{"compound": "CsLiMgS2", "space_group": "I-4m2", "method": "LAK", "hole mass (harmonic mean over directions) [m_e]": 1.717}
{"compound": "K2AuH", "space_group": "R-3m", "method": "WC", "remark": "doubtful", "hole mass (harmonic mean over directions) [m_e]": 1.678}
{"compound": "RbTe2Y", "space_group": "R-3m", "method": "HLE17", "hole mass (harmonic mean over directions) [m_e]": 0.469}
{"compound": "Cd2Se7Zn5", "space_group": "R3m", "method": "r²SCAN+D3(BJ)-ATM", "hole mass (harmonic mean over directions) [m_e]": 0.399}
{"compound": "HgNa2S2Se2Si", "space_group": "Fmm2", "method": "r²SCAN+SOC", "remark": "doubtful", "hole mass (harmonic mean over directions) [m_e]": 1.028}
{"compound": "Cl6Cs2KRh", "space_group": "Fm-3m", "method": "TASK", "hole mass (harmonic mean over directions) [m_e]": 4.975}
{"compound": "CdMg2Se6Zn3", "space_group": "P3m1", "method": "r2SCAN", "hole mass (harmonic mean over directions) [m_e]": 0.505}
{"compound": "InLu2N5Sc2", "space_group": "R3m", "method": "PBEsol", "hole mass (harmonic mean over directions) [m_e]": 0.404, "shear modulus (Hill average) [GPa]": 130.2, "Young's modulus (Hill average) [GPa]": 319.3, "elastic constant C11 [GPa]": 388.8, "elastic constant C12 [GPa]": 104.2}
{"compound": "RuAsP", "space_group": "Pmn21", "method": "rev-vdW-DF2", "hole mass (harmonic mean over directions) [m_e]": 0.309}
{"compound": "AlGaIn2Sb4", "space_group": "I-4", "method": "MS-B86bl", "remark": "doubtful: the gap is so narrow that the bands may be inverted", "hole mass (harmonic mean over directions) [m_e]": 0.043}
{"compound": "Al4BGaN6", "space_group": "Cm", "method": "PBEsol", "hole mass (harmonic mean over directions) [m_e]": 0.753}
{"compound": "BeZn3S4", "space_group": "I-42m", "method": "GLLB-SC", "hole mass (harmonic mean over directions) [m_e]": 0.463}
{"compound": "As2In3KTe2", "space_group": "P-4m2", "method": "r2SCAN", "remark": "doubtful", "hole mass (harmonic mean over directions) [m_e]": 1.067}
{"compound": "ZrTi3N4O2", "space_group": "Amm2", "method": "r2SCAN", "remark": "doubtful", "hole mass (harmonic mean over directions) [m_e]": 0.529}
{"compound": "AuCs2F", "space_group": "R-3m", "method": "r2SCAN", "hole mass (harmonic mean over directions) [m_e]": 2.646}
{"compound": "BaFKS", "space_group": "P4/nmm", "method": "PBEsol", "hole mass (harmonic mean over directions) [m_e]": 1.594, "shear modulus (Hill average) [GPa]": 15.26, "Young's modulus (Hill average) [GPa]": 40.11, "elastic constant C11 [GPa]": 66.88, "elastic constant C12 [GPa]": 14.76}
{"compound": "InN4PZn2", "space_group": "Pmn21", "method": "r2SCAN", "remark": "doubtful", "hole mass (harmonic mean over directions) [m_e]": 0.988}
{"compound": "Ag2AuF6K3", "space_group": "C2/m", "method": "HSE06", "remark": "doubtful", "hole mass (harmonic mean over directions) [m_e]": 2.804}
{"compound": "Li3CoO4", "space_group": "Cmmm", "method": "HSE06", "remark": "not the ground state; doubtful", "hole mass (harmonic mean over directions) [m_e]": 2.066}
{"compound": "Lu2O7Ti2", "space_group": "C2/m", "method": "PBEsol", "hole mass (harmonic mean over directions) [m_e]": 1.288, "shear modulus (Hill average) [GPa]": 42.79, "Young's modulus (Hill average) [GPa]": 116.1, "Poisson's ratio (Hill average)": 0.357, "longitudinal speed of sound in a polycrystal [km/s]": 5.664, "transverse speed of sound in a polycrystal [km/s]": 2.672}
{"compound": "La3O8Y", "space_group": "Cm", "method": "r2SCAN", "hole mass (harmonic mean over directions) [m_e]": 1.402, "highest zone-centre vibration of the computed cell [cm⁻¹]": 852.6, "energy of mixing from LaO2 and YO2 in the Amm2 structure [meV/atom]": -1.165}
{"compound": "Cu2Ga2S3Te", "space_group": "C2", "method": "HSE12s", "hole mass (harmonic mean over directions) [m_e]": 0.426, "shear modulus (Hill average) [GPa]": 33.35, "Young's modulus (Hill average) [GPa]": 85.92, "highest zone-centre vibration of the computed cell [cm⁻¹]": 349.4, "energy of mixing from CuGaS2 and CuGaTe2 in the I-42d structure [meV/atom]": 40.81, "Poisson's ratio (Hill average)": 0.288}
{"compound": "Ba4SiSnTe8", "space_group": "Pm", "method": "r²SCAN+rVV10", "hole mass (harmonic mean over directions) [m_e]": 0.325}
{"compound": "BaSrIn4O8", "space_group": "P-31m", "method": "r²SCAN+D3(BJ)-ATM", "hole mass (harmonic mean over directions) [m_e]": 3.196}
{"compound": "As3In5P2", "space_group": "I-4m2", "method": "r2SCAN", "hole mass (harmonic mean over directions) [m_e]": 0.084, "shear modulus (Hill average) [GPa]": 31.13, "Young's modulus (Hill average) [GPa]": 79.98, "elastic constant C11 [GPa]": 110.5, "elastic constant C12 [GPa]": 27.03}
{"compound": "CdMgTe4Zn2", "space_group": "P-42m", "method": "PBEsol", "hole mass (harmonic mean over directions) [m_e]": 0.232, "shear modulus (Hill average) [GPa]": 17.10, "Young's modulus (Hill average) [GPa]": 45.40, "elastic constant C11 [GPa]": 57.08, "elastic constant C12 [GPa]": 36.16}
{"compound": "LiNaTe", "space_group": "P4/nmm", "method": "r2SCAN", "hole mass (harmonic mean over directions) [m_e]": 0.536}
{"compound": "Al2O4Sr", "space_group": "P21/m", "method": "AM05", "remark": "doubtful", "hole mass (harmonic mean over directions) [m_e]": 1.028}
{"compound": "Al2BInNP3", "space_group": "Cm", "method": "r2SCAN", "remark": "doubtful: the gap is so narrow that the bands may be inverted", "hole mass (harmonic mean over directions) [m_e]": 0.224}
{"compound": "ZrTiSn2C4", "space_group": "P3m1", "method": "PBEsol", "hole mass (harmonic mean over directions) [m_e]": 0.501}
{"compound": "Cd3SnSe4", "space_group": "I-42m", "method": "PBEsol", "hole mass (harmonic mean over directions) [m_e]": 0.716}
{"compound": "elpasolite AgBiBr6Cs2", "system": "1 GPa", "method": "r2SCAN", "hole mass (harmonic mean over directions) [m_e]": 0.364}